Simulation summary

TiNi3 contact on AlGaN2(000-1)
functional: r2SCAN with HSE06 band edges
remark: this method failed its lab check
n-type barrier height: 2.52 eV
p-type barrier height: 1.66 eV